Simulation summary

## Fe5O6Cl3 (P-3m1)
r2SCAN results
maximum local magnetic moment: 3.69 Bohr magnetons
magnetization: 0.00 T
modulus of the electron spin polarization P(EF): 0.0 %
magnetic energy difference ΔE = E_other − EFM (lowest-energy other order): -343 meV per magnetic atom